Computed values

We ran DFT (r2SCAN) on the (100) surface plane of Ru2NbAl [Fm-3m] (top layer half a plane of Ru, then NbAl) and found that its displacement of surface ruthenium atoms away from the middle of the slab is -0.27 Å.

We ran hybrid DFT (HSE06) on the (100) surface plane of zirconium(IV) oxide (ZrO2) [P4_2/nmc] (top layer ZrO2, then ZrO2, from the bulk band edges) and found that its IP is 6.64 eV.